Computed values

When L10 VRh is calculated with PBEsol+DMFT, the highest long-lived on-site d-electron moment in the paramagnetic (PM) phase is 0.376 Bohr magnetons and the largest instantaneous d-shell magnetic moment is 1.921 Bohr magnetons.
When Hf₄MoIr₃ (Fmmm, #69) is calculated with PBEsol+DMFT, the highest long-lived on-site d-electron moment in the paramagnetic (PM) phase is 0.026 Bohr magnetons, the largest instantaneous d-shell magnetic moment is 1.625 Bohr magnetons and the QP mass enhancement is 1.009.
When Nb substituting for Ti (site 1 of 2) in Cu2Ti3O8 (C2/m) (1 in 6) is calculated with PBEsol+DMFT (remark: not the ground state; doubtful: the run may have ended in a false, metastable or unconverged electronic or spin state), the highest long-lived on-site d-electron moment in the paramagnetic (PM) phase is 0.886 Bohr magnetons and the largest instantaneous d-shell magnetic moment is 0.984 Bohr magnetons.
When Ta₂CrSe₆ (C2/m, #12) is calculated with PBEsol+DMFT, the highest long-lived on-site d-electron moment in the paramagnetic (PM) phase is 2.943 Bohr magnetons and the largest instantaneous d-shell magnetic moment is 3.239 Bohr magnetons.